In experiments on BiTe (Fm-3m), a = 6.47 Å (halite, 298 K). In experiments on BiTe (tsumoite, P-3m1), the density is 8.23 g/cm³ (calculated from X-ray cell).
Task: estimate the r²SCAN result for BiTe (Fm-3m, cubic).
Answer: density ρ 8.260 g/cm^3, average distance from each atom to its closest neighbor 3.234 Å, cell length a 6.468 Å and mean distance d_avg of the 6 nearest atoms from the Bi site 3.234 Å

Q: What does PBEsol give for CaPb2MoO6 (C2/m)?
A: The harmonic average of the effective mass of holes over crystal directions is 0.713 m0, the Hill shear modulus is 37.23 GPa, the Hill-averaged Young's modulus is 100.1 GPa, the Poisson's ratio (Voigt–Reuss–Hill average) is 0.344 and the polycrystalline P-wave velocity is 4.511 km/s.

Q: What does HSE06 give for LiAgSO4 (I-4)?
A: The electron band mass is 0.63 m0.

Task: estimate the PET-OMat-S (machine-learned potential) result for Ba2BrP (R-3m, rhombohedral).
Answer: average volume per atom 38.4 Å³ per atom

Task: estimate the PBEsol result for Au4Ti (I4/m, tetragonal) (+1.6% (110) biaxial strain).
Answer: average volume per atom 16.7 Å³ per atom

Task: estimate the HSE06 result for Al3N4Sc (Pm, monoclinic).
Answer: calculated smallest direct gap 5.065 eV

Q: What does RPA@r2SCAN give for CsN2V (Fd-3m, cubic)?
A: The formation energy is -0.72 eV/atom.

Q: What does SCAN give for Co2LaMn2P4Y (C222, orthorhombic)?
A: The calculated energy gap is 0.00 eV.

Task: estimate the PET-OMAD-S (machine-learned potential) result for Ca3Ga2O6 (I4/mmm, tetragonal) (pressurized to 6 GPa).
Answer: average volume per atom 11.7 Å³ per atom

Task: estimate the r²SCAN result for Na2O6SnTe (R3, rhombohedral) (ε_[0001] = -2%, uniaxial).
Answer: lowest Γ-point phonon frequency excluding acoustic modes (imaginary reported as negative) 147.9 cm-1, mean high-frequency relative permittivity 3.127, isotropically averaged refractive index n(λ → ∞) 1.768 and linear birefringence (e-ray index minus o-ray index) -0.199

In experiments on unstrained SnSe2 (phase not stated), the band gap is 1.0 eV (single crystal, indirect).
Task: estimate the DD-RSH-CAM result for SnSe2 (I-42d) (-4.5% uniaxial strain along [110]).
Answer: calculated energy gap 2.60 eV

Task: estimate the PBEsol result for Al4CuIr (I422, tetragonal).
Answer: calculated energy gap 0.00 eV

Task: estimate the HSE12s result for AuHf2Ni (Amm2, orthorhombic).
Answer: density of electronic states g(E) within roughly 0.2 eV on either side of the Fermi level 0.607 states/eV per atom and ⟨vF⟩ 3.527 10⁵ m/s

Q: What does MS1 give for LiMgNaTe2 (P3m1, trigonal)?
A: The calculated smallest direct gap is 2.588 eV.

Task: estimate the r²SCAN result for Cd2Te5Zn3 (I-4m2, tetragonal).
Answer: electron band mass 0.10 m0

Q: What does PET-OMat-S (machine-learned potential) give for InMo3 (Cmmm, orthorhombic)?
A: The average volume per atom is 17.1 Å³ per atom.

Task: estimate the HSE06 result for InRh3 (Pm-3m, cubic).
Answer: density of electronic states g(E) within roughly 0.2 eV on either side of the Fermi level 0.634 states/eV per atom and ⟨vF⟩ 4.714 10⁵ m/s

Q: What does r²SCAN give for Mg2SeTe (P3m1, trigonal) (pressurized to 4.5 GPa)?
A: The calculated energy gap is 2.62 eV.

Q: What does PBEsol give for Pt2SnZn2 (P-3m1, trigonal)?
A: The average volume per atom is 17.5 Å³ per atom.

Task: estimate the MACE-MPA-0 (machine-learned potential) result for As2CaO8Sn (C2/m, monoclinic) (remark: without LO-TO splitting).
Answer: highest Γ-point phonon frequency 900 cm-1

Q: What does DD-r2SCANH give for GeMoN4Na2 (I-4, tetragonal)?
A: The calculated smallest direct gap is 3.750 eV.

Q: What does HSE06 give for AuLaSi (Pmmm, orthorhombic) (keeping the LaZnSi lattice)?
A: The calculated energy gap is 0.00 eV.

Task: estimate the r2SCAN+D3(BJ)-ATM result for Al4P3Sb (P21, monoclinic).
Answer: average volume per atom 20.5 Å³ per atom

Task: estimate the HSE06 result for NaAlSnS4 (I-4).
Answer: lowest Γ-point phonon frequency excluding acoustic modes (imaginary reported as negative) 88.21 cm-1

Task: estimate the PET-OMAD-S (machine-learned potential) result for Au4In4LaSc2Y (C2/m, monoclinic).
Answer: formation energy -0.68 eV/atom

Task: estimate the PBEsol result for HfOSn (P3m1, trigonal).
Answer: lowest Γ-point phonon frequency excluding acoustic modes (imaginary reported as negative) 63.47 cm-1

Task: estimate the HSE06 result for Ga3InP3Sb (Amm2, orthorhombic).
Answer: lowest Γ-point phonon frequency excluding acoustic modes (imaginary reported as negative) 56.05 cm-1

Q: What does PBEsol+DMFT give for Cd3FeIr2 (P4/mmm, tetragonal) (keeping the FeIr2Al3 lattice)?
A: The calculated energy gap is 0.00 eV.

In experiments on O3Sc2 (bixbyite, Ia-3), the band gap is 6.3 eV.
Q: What does HISS give for Gd2S3-type O3Sc2?
A: The calculated energy gap is 4.79 eV.

Task: estimate the DD-RSH-CAM result for AlGa2InS4Se2 (P1, triclinic).
Answer: calculated energy gap 2.17 eV

In the lab, ZnAl2O4 (cubic, Fd-3m) shows a formation enthalpy of -2067 kJ/mol.
Task: estimate the LDA result for ZnAl2O4 (Imma) (remark: doubtful: it includes the strain energy of another functional's geometry).
Answer: formation energy -2.91 eV/atom

Q: What does r²SCAN give for Pd3Pt2 (I4/mmm, tetragonal) (+1.5% (110) biaxial strain)?
A: The εzz (z normal to the (110) plane) is -2.259 %.